Li₂NbBiO₆ (space group #148) was studied in r2SCAN meta-GGA, where its m_h* (harmonic average over directions) equals 2.210 m_0. Ti₇C₃N₄ (space group #160) was studied in DFT-LDA, where its density of electronic states g(E) within roughly 0.4 eV on either side of the Fermi level equals 0.325 states/eV per atom. BiSbSe₂Te (space group #160) was studied in PBE+D3(BJ), where its average electron effective mass equals 0.12 m_0. a (111)-oriented L12 Pd₃Fe surface (space group #221) (film thickness 6.7 Å) was studied in MEAM (force field), where its γ_surf equals 1.78 J/m^2. Within HSE06@PBE, a (112̄0)-oriented LuF₃ surface (space group #164) (film thickness 7.7 Å) is found to have a calculated band-gap energy of 9.38 eV. The (100) surface of Si5C (space group Imm2) (5.3 Å film) was studied in WC, where its density of electronic states g(E) within roughly 0.2 eV on either side of the Fermi level equals 0.548 states/eV per atom. a (001)-oriented Ni₃Sn₂Sb₂ surface (space group #12) (film thickness 5.2 Å) was studied in DFT (PBE), where its density of electronic states g(E) within roughly 0.2 eV on either side of the Fermi level equals 0.629 states/eV per atom. Within PW91, a (001)-oriented Ni₂Cu₃ surface (space group #12) (film thickness 10.6 Å) is found to have a density of electronic states g(E) within roughly 0.2 eV on either side of the Fermi level of 0.913 states/eV per atom, a spin polarization near the Fermi level of -39.53 % and a maximum site-projected spin moment of 0.305 Bohr magnetons.